Calculated properties

Calculations on the thermal ALD sequence Ni(PF3)4 → SiCl4 → H2 for NiSi on NiSi(010) with mixed Ni/Si termination, axes b < a < c (doses: 10 Pa for 2 s then 100 Pa for 10 s then 100 Pa for 10 s, with 5 s purges) with a mean-field microkinetic model on rev-vdW-DF2 (worse than guessing on published processes) (remark: this model missed its lab check; no growth of NiSi; that may be false, as this functional puts deposition too far uphill) yield a net growth per cycle (GPC) of Ni at 400 °C of 0.00 atoms/nm² and a net growth per cycle (GPC) of Si at 400 °C of 0.00 atoms/nm².
Calculations on thermal ALD of Ni on Ni(111) from Ni[CH3C(NCH3)2]2, then Al(CH3)3 (doses: 10 Pa for 2 s then 100 Pa for 10 s, with 5 s purges, Me-amd: N,N'-dimethylacetamidinate) with a mean-field microkinetic model on RPBE//rev-vdW-DF2 (worse than guessing on published processes) (remark: this model missed its lab check; the model has no sink for the precursor's carbon, so any that stays limits growth; the cycles deposit an excess of the co-reactant's metal, with solid C favoured; the co-reactant alone keeps depositing its own metal) yield a net growth per cycle (GPC) of Ni at 300 °C of 0.00 atoms/nm² and a net growth per cycle (GPC) of Ni at 400 °C of 0.00 atoms/nm².